First-principles data

* amorphous InGaZnO4 of low density (5.24 g/cm³), O atom (neighbours Ga at 1.94 Å (which has 5 O), In at 2.16 Å (6 O), In at 2.20 Å (4 O), In at 2.21 Å (5 O); 3.19 Å from the defect) at an O vacancy holding one H (charge 0; as H on metal; the missing O was bonded to 1 In, 1 Ga and 1 Zn; nearest metals Ga at 1.9 Å, Zn at 2.3 Å, In at 2.3 Å, Zn at 2.7 Å and In at 3.2 Å): LAK on r²SCAN geometries (remark: a learned potential made the glass; it may ionize in a larger cell; this form is never the stable one in HSE06) s-channel spin population in the atom's projector augmented-wave sphere 0.009 electrons, spin-up minus spin-down p occupancy of the atom's PAW sphere 0.050 electrons